DFT results

Ag2SiS3 (P21/c), (001) surface
functional: DFT-r2SCAN
ionization energy: 5.74 eV

CoSiO3 (Pbca)
functional: DFT-r2SCAN
formation energy: -2.25 eV per atom